Calculated properties

Task: estimate the GGA-PBE result for Ga3As2Sb in Cm, monoclinic (+1.6% uniaxial deformation along [001]).
Answer: strain-induced change in total energy 1.802 meV atom⁻¹ and tension-positive uniaxial stress 1.429 GPa

Task: estimate the GGA-PBE result for MgZnSe2 in P3m1 (+2.25% uniaxial strain along [0001]).
Answer: strain-induced change in total energy 2.448 meV atom⁻¹ and tension-positive uniaxial stress 1.568 GPa